{"formula": "Na2AgGdBr6", "sg": "No. 5", "xc": "r2SCAN+rVV10", "energy above hull (E_hull) [meV/atom]": 21, "E_coh [eV/atom]": 3.50, "ρ_calc [g cm⁻³]": 4.44}